diamond cubic Si, Ir_i, charge 0, spin 1/2, about Cs symmetry, nucleus: Si with 1 Ir at 2.33 Å and 4 Si at 2.33 to 2.60 Å, with the most spin by DD-PBE0 on HSE06 geometries => Voronoi spin population of the atom 0.175 electrons
third intermediate in the aqueous cleavage of the Si-N bond of Si(NH2)2F-NH2 (a cluster model of silicon nitride) by OH⁻, 3 further explicit waters, etchant at 1 mol/L, associative path; at this point: adduct by B3LYP-D4/C-PCM => length of the Si–N bond to the leaving group 1.770 Å, Si-O bond length (entering group) 1.619 Å, angle between the newly bound group and the leaving group at the reaction center 118 degrees
gaseous GeHF2, name: difluorogermyl radical by CCSD(T)//ωB97X-D3(BJ) (remark: not checked against measurements) => ionization energy without geometry relaxation 10.20 eV, adiabatic IE 8.93 eV, E(neutral) − E(anion) with both at the neutral equilibrium geometry 2.01 eV, AEA 2.63 eV, anion vertical electron detachment energy (VEDE) 3.18 eV
single Pd atom on freestanding graphene containing a 21.8° tilt grain boundary composed of 5-7 rings, adsorbed state, relaxed by r2SCAN+rVV10 => Pd Bader charge 0.24 e, Hirshfeld atomic spin moment, Pd 0.00 μB, spin moment of the whole cell (N↑ − N↓) 0 μB, nearest-neighbor Pd–C distance 2.13 Å
gaseous GePhCl3, name: trichloro(phenyl)germane by ωB97M-V//ωB97X-D3(BJ) => contribution of chlorine 3p atomic orbitals to the molecular orbital holding the excess electron in the relaxed anion 40 %, contribution of germanium 4s atomic orbitals to the molecular orbital holding the excess electron in the relaxed anion 26 %, contribution of germanium 4p atomic orbitals to the molecular orbital holding the excess electron in the relaxed anion 23 %, contribution of carbon 2p atomic orbitals to the molecular orbital holding the excess electron in the relaxed anion 5 %, RMS radius of the excess-electron orbital in the relaxed anion 2.2 Å
InGaZnO4 (R3m) with Al on 4% of the Zn sites (4.9×10²⁰ cm⁻³), crystal with Ga and Zn in separate layers, periodic array of neutral dopants, at the undoped r2SCAN lattice, no spin-orbit coupling by DFT-r2SCAN (remark: the same calculation in HSE06 missed its lab check) => computed change in the gap between the host-like VBM and CBM on doping 0.008 eV
Cl⁻ + ZrF2 dissociation channel of isolated ZrF2Cl⁻ by ωB97M-V//ωB97X-D3(BJ) (remark: not checked against measurements; a ground state's spin is unsure) => ΔE_diss(0 K) 2.96 eV
4H-SiC, Fe_i, 4H structure, charge-neutral defects at 1e20 cm⁻³, 2 unpaired spins each, mean over crystal directions by PBEsol (partly with r2SCAN force constants) + T-matrix and Boltzmann transport (remark: the same calculation in r2SCAN missed its lab check; leaves out scattering by the defect's spin or reorientation; from a small supercell, whose images affect the defect strongly; rough, as its distortion may be an artifact of one k-point) => lattice thermal conductivity κL at 300 K with the defect modeled as a massless force-constant perturbation 186 W/m·K
gas-phase dissociative electron attachment e⁻ + CF2=CH → CF2⁻ + CH, parent molecule: 2,2-difluorovinyl radical by ωB97M-V//ωB97X-D3(BJ) (remark: not checked against measurements) => Eth (thermochemical, 0 K) 4.66 eV
the gas-phase reaction MnH(CO)5 → MnH(CO)4 + CO by a collision-limit estimate on PBE0-D3(BJ) (remark: not checked against measurements) => log10 of the upper limit to the high-pressure-limit rate constant (s⁻¹) at 200 °C -2.1, log10 of the upper limit to the high-pressure-limit rate constant (s⁻¹) at 300 °C 1.5, log10 of the upper limit to the high-pressure-limit rate constant (s⁻¹) at 400 °C 4.1
tBuCOOH adsorbed on Co(0001), with a full layer of H in fcc hollows, coverage 1.19 × 10¹⁴ cm⁻², molecular state by r2SCAN+rVV10 => minimum nonbonded O(ads)···Co(surf) distance 3.26 Å
Ru (space group P63/mmc), Be_Ru at the unstable stacking fault along the 1/3[1-100] slip path on (0001) by PBEsol on r2SCAN geometries (remark: not checked against measurements; the reference site may not be converged) => E_seg at the site nearest the fault plane, negative for binding -0.464 eV
aqueous cleavage of the Si-Si bond of SiH2-SiH2 in the ring SiH2(SiH2)3 (a cluster model of amorphous silicon) by water, +3 explicit H2O, pure H2O, direct, no adduct by DLPNO-CCSD(T)/CBS//B3LYP-D4 plus ωB97M-V/SMD solvation (remark: this method missed its lab check) => ΔGRC relative to isolated reactants (T = 25 °C) 25.0 kJ/mol, Gibbs energy change ΔG at 25 °C on going from the separate reactants to the first transition state (in which Si–O forms, Si–Si breaks and H is transferred) 103.4 kJ/mol, ΔG of the intermediate vs. separated reactants (bond broken, new group bound to the center, 25 °C) 71.1 kJ/mol, Gibbs free energy of TS2 (2 H transfers) relative to the separated reactants at 25 °C 76.7 kJ/mol, free energy of the product complex with respect to the isolated reactants at 25 °C -87.0 kJ/mol
SiH2* dissociation to SiH* + H* at the (110) surface of tungsten by rev-vdW-DF2 => Si-H bond length in the transition state (breaking bond) 1.99 Å, absolute value of the transition-state imaginary frequency, frozen slab 493 cm-1, net charge on the adsorbate at the saddle point (Bader partitioning) -0.47 e, zero-point energy correction to the forward activation energy -0.05 eV
amorphous In-Ga-Zn-O (In:Ga:Zn = 2:2:1), O atom (bonded to 2 Ga; 3.29 Å from the defect) at interstitial H (charge +1; as a hydroxyl; nearest metals Ga at 2.5 Å, Ga at 2.5 Å, In at 2.6 Å, Ga at 2.7 Å and In at 3.1 Å) by LAK on r2SCAN geometries (remark: such values missed their lab check; a learned potential made the glass) => oxygen-17 quadrupolar coupling C_Q -5.41 MHz
gas-phase dissociative electron attachment e⁻ + GeMe3(NH2) → GeMe3⁻ + NH2 by r2SCAN-D4//ωB97X-D3(BJ) (remark: not checked against measurements) => Eth (thermochemical, 0 K) 2.42 eV
adlayer of Cp on Sc/Si-terminated ScSi(010) (axes c < a < b), in-plane cell area 1.6 nm² by rev-vdW-DF2 (remark: at best metastable in rev-vdW-DF2; a forced packing, past saturation; lies above a mixture of thinner and denser layers in rev-vdW-DF2) => work function of the adsorbate-covered surface at 6.3 per nm² 4.39 eV, Δq_Bader per adsorbate (mean, negative for electron gain) at 6.3 nm⁻² -0.47 e
amorphous Si2N2O, reaction Si-N + NH3 → Si-NH2 + H-N of one molecule with one Si-N bond, at one 1.87 Å bond picked for a low product, with the attacked Si bonded to 1 O and 3 N, and the leaving N to 3 Si at angles of 89° and 153° to the bond, in the product by r2SCAN+rVV10 (remark: a learned potential made the glass) => Bader charge on the attacked Si atom 3.14 e, AIM charge on the departing nitrogen atom -2.09 e, Bader charge q of the N from the incoming molecule -1.61 e, partial charge (Bader) on the transferred H 0.52 e
clean Mo(110) surface versus an a-SiO2 surface with 4.1 OH groups per nm², initial uptake of MoOCl4 after the inhibitor aniline (100 Pa; a full layer wherever it stays), 10 Pa precursor partial pressure by transition-state theory on r2SCAN+rVV10 (no better than guessing on published processes) (remark: this method missed its lab check on sticking probabilities; first steps on ideal surfaces, not a film's selectivity; one patch of a glass that a learned potential made; the limits are for a further step that takes 1 s or no time; the slab has a lower form; this approach missed its lab check on selectivity; uptake on Mo(110) may be too high) => lower bound on the uptake rate on Mo(110) relative to that on SiO2 at 550 °C, as log10 -0.4, upper bound on log10 of the uptake-rate ratio, Mo(110) to SiO2, at 550 °C 2.3
zinc blende AlN doped with 25% In on the cation sites, cell and ions relaxed to zero stress, single Al36In12N48 SQS cell by r2SCAN+rVV10 (remark: not checked against measurements) => a 4.514 Å
reaction Ru(CH3C(O)CC(CH3)O)(acac)2* → Ru(acac)2* + CH3C(O)CC(CH3)O* on Al-terminated RuAl(100), acac: acetylacetonate by harmonic transition-state theory on r2SCAN+rVV10//rev-vdW-DF2 (remark: the same calculation in rev-vdW-DF2 missed its lab check on barriers) => log10(k_rev/s⁻¹) at 300 °C, per site at unit coverages -10.0
amorphous SiO2 surface with 4.1 OH groups per nm², band of the rock of CH3 bonded to Si (the highest in wavenumber of 3 such; 3 modes per cell) at the reacting site after the step O-H* + SiMe3Cl → O-SiMe3* + HCl, in-plane cell area of 1.5 nm² by DFT-PBEsol (remark: such values missed their lab check in r2SCAN+rVV10; one small patch, and a learned potential made the glass; the product may have lower forms) => harmonic freq. (intensity-weighted avg.) 825 cm-1
a Ge dangling bond (backed by two Ge and one O) near the interface of Al2O3 on Ge(001), 0.3 Å into the Ge from interface 2, the lower (001) face of Ge against Al2O3, total charge 0, reaction: Ge• + H2 → Ge-H + H by LC-ωPBE (remark: one path at one site in one model; the released atom ends up bonded, not free; an end point may not be fully relaxed; more than one step, with one saddle converged; the path dips below its start; not checked against measurements) => activation energy of the forward reaction 1.08 eV
the gas-phase silylation Pt(CH3)2(cod) + SiH4 → Pt(SiH3)(CH3)(cod) + CH4, cod: 1,5-cyclooctadiene by ωB97M-V//ωB97X-D3(BJ) (remark: not checked against measurements) => heat of reaction ΔH at 298 K -96.6 kJ/mol, free enthalpy of reaction ΔrG at 100 °C and 1 bar -99.8 kJ/mol, free enthalpy of reaction ΔrG at 200 °C and 1 bar -100.3 kJ/mol, free enthalpy of reaction ΔrG at 300 °C and 1 bar -100.7 kJ/mol, free enthalpy of reaction ΔrG at 400 °C and 1 bar -101.0 kJ/mol
an isolated pair of neutral Rb and Xe atoms, lowest electronic state found, relative to the separate atoms by scalar-relativistic PBE0 (remark: not checked against measurements) => pair interaction energy at an interatomic distance of 2.2 Å 6.624 eV, pair interaction energy at an interatomic distance of 2.4 Å 3.635 eV, pair interaction energy at an interatomic distance of 2.6 Å 1.979 eV, pair interaction energy at an interatomic distance of 2.8 Å 1.075 eV, pair interaction energy at an interatomic distance of 3 Å 0.587 eV, pair interaction energy at an interatomic distance of 3.25 Å 0.282 eV
amorphous In-Ga-Zn-O (In:Ga:Zn = 4:1:1), O atom (bonded to 2 In and 1 Ga; to 2 In and 2 Ga without the defect; 2.51 Å from the defect) at an O vacancy holding one H (charge -1; as H on metal; the missing O was bonded to 2 In and 1 Ga; nearest metals In at 1.7 Å, In at 1.8 Å, In at 2.1 Å, In at 3.0 Å and In at 3.6 Å) by DFT-r2SCAN (remark: not checked against measurements; a learned potential made the glass; it may ionize in a larger cell; metals trap two of the electrons, and in HSE06 such forms are almost never as stable as charge +1; without the cell's charged background, about 0.2 eV higher per unit of positive charge; with the core hole its sign may differ) => O 1s BE shift (initial state only) vs. mean O BE of the defect-free film -0.42 eV, ΔEB(O 1s, initial state) with respect to the same site in the defect-free cell -0.35 eV
amorphous In-Ga-Zn oxide (In:Ga:Zn = 2:3:1), O atom (bonded to 2 In and 1 Ga at 1.77 to 2.09 Å), defect-free, quenched sample 2 by DFT-r2SCAN (remark: such values missed their lab check; a learned potential made the glass) => oxygen-17 quadrupolar coupling C_Q 4.17 MHz, quadrupolar asymmetry parameter ηQ 0.49
polar orthorhombic (Pca21) Hf0.75Zr0.25O2 with Sr on 3.12% of the cation sites and compensating vacancies on 1.56% of the O sites, stress-free, one quasi-random Hf23Zr8SrO63 cell by DFT-HSE06 (remark: not checked against measurements) => a 5.263 Å, lattice parameter b 5.046 Å, unit-cell dimension along the c axis 5.091 Å
surface-bound SiH3CH3 on IrSi (011) in the b < a < c axis setting, Si-terminated by RPBE//rev-vdW-DF2 (remark: the same calculation in rev-vdW-DF2 missed its lab check) => adsorption energy (negative values indicate binding) 0.14 eV, formation energy E_f with respect to gaseous CH4, SiH4 and H2 0.46 eV
rutile TiO2 supercell (8 formula units) containing 1 oxygen vacancy and 2 Sc substituting for Ti, most stable of the arrangements considered, (001) epilayer, 0% equibiaxial strain, symmetry Imm2, ideal rutile lattice directions, a no longer than b by r2SCAN+rVV10 (remark: not checked against measurements; undoped rutile TiO2 comes out much too soft; includes local shifts around the defects) => site-averaged Ti polar displacement δa 0.054 Å, average b-axis polar displacement of titanium atoms 0.054 Å, site-averaged Ti polar displacement δc 0.000 Å, point-charge polarization with formal ionic charges 7.6 μC/cm²
baddeleyite-type HfO2, C_O, charge -1, spin 1/2, on the O site with 4 Hf at a mean 2.20 Å, about C1 symmetry, nucleus: O with 3 Hf at 2.04 to 2.15 Å, 2.91 Å from the atom with the most spin by DFT-HSE06 (remark: this charge is never the stable one) => a_iso(¹⁷O) -8.53 MHz, anisotropic part b of the ¹⁷O hyperfine interaction (A∥ = a_iso + 2b) -4.13 MHz, quadrupolar coupling constant χ of oxygen-17 -0.76 MHz, electric field gradient asymmetry parameter 0.71, Voronoi spin population of the atom 0.027 electrons, s contribution to the site's PAW-sphere spin magnetisation 0.001 electrons
gas-phase reaction Sc(OEt)3 → ScH(OEt)2 + MeCHO by ωB97M(2)//PBE0-D3(BJ) (remark: not checked against measurements; the saddle lies below the separated products) => HTS − H_reactants at 298 K, single step 147.9 kJ/mol